DFT results

[rev-vdW-DF2] the reaction RhCl(PF3)2* → RhCl(PF3)* + PF3* on Rh(211) precovered with 7.3 CO per nm², 1.78 nm² cell: Rh-P distance in the transition state (breaking bond) = 2.58 Å, magnitude of the transition state's imaginary frequency (rigid slab) = 73 cm-1, net Bader charge on the adsorbate in the transition state = -0.17 e, zero-point correction to the forward barrier = -0.01 eV